At the r²SCAN-L level, Ru substituting for Ir in MgIrCuAl (F-43m) (1 in 8) (remark: doubtful) shows a DOS near E$_{F}$ (about ±0.4 eV) of 0.372 states/eV per atom.

According to PBEsol, monoclinic ordered Si$_{0.25}$Ge$_{0.75}$C (Cm) has a mixing enthalpy with respect to P63mc SiC and P63mc GeC of 8.709 meV per atom.

According to HSE06, monoclinic MgPb$_{7}$Se$_{8}$ (C2/m) has a heat of formation of -0.7 eV per atom.

According to r2SCAN, rhombohedral NaLi$_{2}$Rh$_{3}$S$_{6}$ (R$\bar{3}$) has a hole effective mass (harmonic mean over directions) of 1.332 m0, a G$_{Hill}$ of 40.31 GPa, a modulus of elasticity (Hill average) of 102.6 GPa, a mixing enthalpy with respect to P$\bar{3}$m1 LiRhS$_{2}$ and P$\bar{3}$m1 NaRhS$_{2}$ of 13.77 meV per atom, a VRH Poisson's ratio of 0.273 and a longitudinal sound velocity v$_{l}$ (polycrystalline) of 5.357 km/s.

According to SevenNet-0+D3(BJ) (machine-learned potential), monoclinic Bi$_{3}$InSb$_{2}$Te$_{9}$ (Cm) has a heat of formation of -0.2 eV per atom.

According to r2SCAN, a Cd$_{\mathrm{Al}}$ center (site 2 of 5) in trigonal NbWAl$_{10}$ (P312) (1 in 40) has a DOS near E$_{F}$ (about ±0.4 eV) of 0.379 states/eV per atom.

According to r²SCAN+D3(BJ), a B$_{\mathrm{C}}$ center (site 2 of 2) in cubic Si$_{8}$C$_{7}$Ge (F$\bar{4}$3m) (1 in 28) (remark: doubtful) has a total spin moment per cell of 0.250 μB and a largest single-site spin moment (m$_{max}$) of 0.020 μB.

According to r²SCAN+D3(BJ), orthorhombic ordered TiW$_{0.5}$Mo$_{0.5}$S$_{4}$ (Pmm2) has a length of lattice vector a of 3.217 Å, a unit cell dimension b of 12.14 Å and a unit-cell parameter c of 5.674 Å.